Computed values

Calculations on monoclinic ordered TlAgTe₀.₅S₀.₅ (space group P2₁/m) (pair: S Te) with a learned potential yield a minimum ΔE_swap for one atom pair (MLIP energies and geometries, no DFT relaxation) of 0.03 eV and an E(lowest other ordering) − E(crystal) from an ML potential (ML-relaxed cells without DFT relaxation, smallest cells only unless clearly negative in another) of 6 meV atom⁻¹.
With a learned potential, we obtain for trigonal Co4 Mn1 Sb2 Sn1 Zr2 (space group P3m1) (pair: Sb Sn) a minimum ΔE_swap for one atom pair (MLIP energies and geometries, no DFT relaxation) of 0.11 eV and an E(lowest other ordering) − E(crystal) from an ML potential (ML-relaxed cells without DFT relaxation, smallest cells only unless clearly negative in another) of 15 meV atom⁻¹.
With a learned potential, we obtain for orthorhombic Al1 N2 Si1 Ti4 (space group Pmmn) (pair: Al Si) a minimum ΔE_swap for one atom pair (MLIP energies and geometries, no DFT relaxation) of -0.01 eV and an E(lowest other ordering) − E(crystal) from an ML potential (ML-relaxed cells without DFT relaxation, smallest cells only unless clearly negative in another) of -4 meV atom⁻¹.